Computed values

Within DFT-PBEsol, BaHgF4 (space group R-3m) is found to have a heat of formation of -2.60 eV atom⁻¹. Within MACE-MPA-0 (machine-learned potential), LiHTaNbO6 (space group R3) is found to have a heat of formation of -2.36 eV atom⁻¹. GaAlNP (space group P3m1) was studied in SCAN (remark: doubtful: it includes the strain energy of another functional's geometry), where its heat of formation equals -0.61 eV atom⁻¹. Within DFT-PBEsol, RuCo (space group Pm-3m) is found to have a heat of formation of 0.35 eV atom⁻¹. InAsNi2O6 (space group R3) was studied in DFT-PBE (remark: doubtful: it includes the strain energy of another functional's geometry), where its heat of formation equals -1.07 eV atom⁻¹. CuAg2TeS3Cl (space group Cm) was studied in DFT-PBE, where its heat of formation equals -0.19 eV atom⁻¹. MgCdZnO3 (space group Cm) was studied in PBE+D3, where its heat of formation equals -1.69 eV atom⁻¹. ScBi2AlO6 (space group Imm2) was studied in DFT (r2SCAN) (remark: doubtful: it includes the strain energy of another functional's geometry), where its heat of formation equals -2.33 eV atom⁻¹. Within PW91, LaIrSi3 (space group I4mm) is found to have a heat of formation of -0.83 eV atom⁻¹. Cs2SnPbI6 (space group P4/m) was studied in DFT-PBE, where its heat of formation equals -1.12 eV atom⁻¹. W2CoNi (space group P4/mmm) was studied in DFT-PBE (remark: not the ground state), where its heat of formation equals 0.23 eV atom⁻¹. Zr3AlN (space group Cmcm) was studied in optB88-vdW (remark: doubtful: it includes the strain energy of another functional's geometry), where its heat of formation equals -1.16 eV atom⁻¹. TaHfC2 (space group R-3m) was studied in TPSS (remark: doubtful: it includes the strain energy of another functional's geometry), where its heat of formation equals -0.96 eV atom⁻¹. B5NP4 (space group R3m) was studied in DFT-PBE, where its heat of formation equals -0.29 eV atom⁻¹. Within DFT-PBE, Pb2ZrHfO6 (space group R3m) (remark: doubtful: it includes the strain energy of another functional's geometry) is found to have a heat of formation of -2.47 eV atom⁻¹. AlGaN2 (space group Pmma) was studied in DFT (LDA) (remark: doubtful: it includes the strain energy of another functional's geometry), where its heat of formation equals -0.89 eV atom⁻¹. Within PET-OMat-S (machine-learned potential), Hf5NbCN5 (space group P3m1) is found to have a heat of formation of -1.56 eV atom⁻¹. Within MACE-MPA-0 (machine-learned potential), TaNb3As2Sb2 (space group Cm) is found to have a heat of formation of -0.34 eV atom⁻¹. Within DFT-PBE, PbGeSiO6 (space group P2) is found to have a heat of formation of -1.54 eV atom⁻¹. NbAg (space group R-3m) was studied in DFT-PBEsol, where its heat of formation equals 0.27 eV atom⁻¹. Within DFT-PBEsol, Ca2SbTaO6 (space group I4/m) is found to have a heat of formation of -2.49 eV atom⁻¹. orthorhombic TiNiSi (space group Pnma) was studied in DFT-PBEsol, where its heat of formation equals -0.91 eV atom⁻¹. BaZnOSe (space group Pm) was studied in SevenNet-l3i5 (machine-learned potential), where its heat of formation equals -1.64 eV atom⁻¹. Within DFT-PBE, HfCoGa5 (space group P4/mmm) is found to have a heat of formation of -0.35 eV atom⁻¹.